crystal, symmetry, theory, remark, magnetic moment per atom [μB per atom], experimental value
spinel MnFe2O4, Fd-3m, PBE+D3, D3 may have made this false, 0.7, "saturation moment per atom 0.657 μB (spinel, 0 K)"